## Zn at the [0001]-tilt Σ7 (21-30) symmetric grain boundary in hcp Ru, areal solute density 1.64 atoms/nm²
RPBE results
remark: the same calculation in r2SCAN missed its lab check
segregation energy from its most stable site in bulk Ru (negative if bound) (most stable site): -0.92 eV